Computed values

[DFT (PBEsol)] fcc Cu(111)/Si/fcc Cu(111) junction with 12 Si atoms per nm², listed bottom first, close-packed rows parallel across the junction, the two leads twinned (remark: the same calculation in r2SCAN missed its lab check; an idealized interface; the parted faces rebuild; a lower structure may exist): separation energy per unit area at the weakest plane = 2.53 J/m^2
[RPBE] Σ17(334)[1-10] STGB in fcc Ir (remark: not checked against measurements): work of separation (W_sep) = 3.29 J/m^2
[RPBE] Σ65 (970)[001] symmetric tilt grain boundary in bcc Mo (remark: not checked against measurements): work of separation (W_sep) = 4.18 J/m^2
[DFT (PBEsol)] Sigma-5 (310)[001] symmetric tilt grain boundary in face-centred cubic Ag (remark: not checked against measurements): work of separation (W_sep) = 1.78 J/m^2
[DFT (PBEsol)] Σ61 (650)[001] symmetric tilt grain boundary in fcc Rh (remark: not checked against measurements; a lower structure may exist; may depend on the cell's size): work of separation (W_sep) = 4.82 J/m^2
[DFT (r2SCAN)] Σ3 (110) twist grain boundary in fcc Al (remark: not checked against measurements; the cut leaves faces that lie above the crystal's plain ones): work of separation (W_sep) = 1.75 J/m^2
[DFT (r2SCAN)] (112) TB in MnP-type NiSi (remark: not checked against measurements): work of separation (W_sep) = 2.68 J/m^2
[DFT (PBEsol)] Σ27 (552)[1-10] symmetric tilt grain boundary in bcc W (remark: not checked against measurements): work of separation (W_sep) = 5.08 J/m^2
[RPBE] the (211) twin boundary in C11b WSi2 (remark: not checked against measurements): work of separation (W_sep) = 2.84 J/m^2
[RPBE] Σ75 (7-51)[11-2] symmetric tilt grain boundary in CsCl-type NiAl (remark: not checked against measurements; the cut leaves faces that lie above the crystal's plain ones; may depend on the cell's size): work of separation (W_sep) = 2.37 J/m^2
[DFT (r2SCAN)] Σ3 [1-10] (77-5)/(-1 -1 11) asymmetrical tilt grain boundary in diamond-structure silicon (remark: not checked against measurements; a lower structure may exist; may not be converged; may depend on the cell's size): work of separation (W_sep) = 2.46 J/m^2
[DFT (PBEsol)] (20-21) twin grain boundary in WC-structured WC (remark: not checked against measurements): work of separation (W_sep) = 5.52 J/m^2
[DFT (PBEsol)] the Σ27 (115)[1-10] symmetric tilt grain boundary in rock-salt TiN (remark: not checked against measurements): work of separation (W_sep) = 1.94 J/m^2
[DFT (PBEsol)] 7.9 Cl atoms/nm² at the interface between CsCl-type IrAl(110) and CsCl-type IrAl(110), stacking from bottom to top, close-packed rows parallel (remark: the same calculation in r2SCAN missed its lab check; an idealized interface): separation energy per unit area at the weakest plane = 0.40 J/m^2
[DFT (PBEsol)] Σ3 [1-10] (110)/(114) ATGB in rocksalt MgO (remark: not checked against measurements): work of separation (W_sep) = 2.00 J/m^2